When RbLaW2O8 (space group C2/m) (at 600 K) is calculated with r2SCAN meta-GGA, the lattice thermal conductivity within one 100 nm grain (a) is 1.2 W/(m K), the lattice thermal conductivity within one 100 nm grain (b) is 1.3 W/(m K) and the lattice thermal conductivity within one 100 nm grain (c) is 1.3 W/(m K).